DFT results

GaMe3 adsorbed on α-cristobalite SiO2(101) with 4.9 F per nm² (coverage 0.61 per nm², intact) was studied in RPBE-D3//r²SCAN+rVV10 (remark: not checked against measurements), where its electronic adsorption energy ΔE<sub>ads</sub>, exothermic negative equals -0.36 eV.

SiH<sub>4</sub> on the 2×1 reconstructed Si(100) surface terminated by one Cl per dimer atom (coverage 0.85 per nm², intact) was studied in RPA@PBEsol//r²SCAN+rVV10 (remark: not checked against measurements), where its electronic adsorption energy ΔE<sub>ads</sub>, exothermic negative equals -0.11 eV.